Simulation summary

* splitting of SiH₃N(CH₃)₂* into co-products N(CH₃)₂* and SiH₃* on the (110) face of molybdenum: rev-vdW-DF2 (remark: not checked against measurements) ΔE of reaction with adsorbates at infinite separation -0.19 eV
* bare Ru(0001) slab, reaction Ru(tmm)(CO)3 → Ru(tmm)(CO)3* (between the inhibitors; Ru(tmm)(CO)3 = tricarbonyl(trimethylenemethane)ruthenium) at a full inhibitor layer of thiophene (bound by thiophene → C4H4S*; 2.5 per nm²), less one molecule per cell,, slab cell with a surface area of 1.57 nm²: optB88-vdW//r2SCAN+rVV10 (remark: not checked against measurements) reaction energy with the products still adsorbed, referenced to the separated reactants -1.33 eV
* dried amorphous SiO2, with strained, exposed Si and 1.4 free OH per nm², reaction O-H* + Hf(NMe2)4 → O-Hf(NMe2)3* + HNMe2 (Hf(NMe2)4 = tetrakis(dimethylamido)hafnium) at a full inhibitor layer of butanethiol (bound by BuSH → C4H9S* + H*; 0.7 per nm²), 1.45 nm² cell: ωB97M-V//r2SCAN+rVV10 (remark: not checked against measurements; one patch of a glass that a learned potential made; the slab has a lower form) reaction energy with the products still adsorbed, referenced to the separated reactants -2.37 eV, overall reaction energy, separated reactants to separated products -1.65 eV